- LuAuTe2 in R-3m: r2SCAN+rVV10 net magnetic moment 0.00 μB/atom
- Na6Mn5Te8 in C2: r2SCAN formation energy -0.85 eV/atom